Computed values

PBEsol on HSE06 geometries gives a complex of gallium replacing tin and tantalum replacing tin in rutile SnO2 (charge +1, spin 1/2, about Cs symmetry, nucleus: Ta with 6 O at 1.90 to 2.06 Å, part of the defect, 4.83 Å from the atom with the most spin) (remark: transition-metal guests' couplings missed their lab check; the isotropic part lacks core polarization) an axial ¹⁸¹Ta hyperfine coupling b (A∥ = a + 2b) of 0.05 MHz. r2SCAN on HSE06 geometries gives a complex of carbon replacing oxygen and tantalum replacing hafnium in ferroelectric orthorhombic HfO2 (charge 0, spin 1/2, on the O site with 3 Hf at a mean 2.10 Å, about C1 symmetry, nucleus: Ta with 1 C at 1.96 Å and 6 O at 2.04 to 2.25 Å, part of the defect, 1.96 Å from the atom with the most spin) (remark: transition-metal guests' couplings missed their lab check; this charge is never the stable one; the electron may be partly the host's own; the orbital term is left out, and may be large; the isotropic part lacks core polarization; in a test radical the isotropic part was over 25% off the all-electron value) an axial ¹⁸¹Ta hyperfine coupling b (A∥ = a + 2b) of -10.6 MHz.